DFT results

formula; symmetry; theory; formation energy [eV per atom]
K2AuCuTe2; C2/m, monoclinic; DFT (PBEsol); -0.55